DFT results

* Co at the Σ5(001) twist GB in fcc Ir, substitutional (Ir replaced), solute loading 2.71 atoms per nm²: LDA + Landauer transport (remark: the same calculation in r2SCAN missed its lab check on pure metals' clean boundaries; the functionals differ widely on the added resistance; what a magnetic solute adds depends strongly on the functional; the functionals differ on the solute's moment; may not be converged) spin-resolved specific resistance (spin up) 1.30 fΩ m², spin-down channel area-specific resistance 1.22 fΩ m²